[DFT-PBEsol] Hf3 N1 Zr6 (Cmc21, #36): elastic Debye temperature = 306.2 K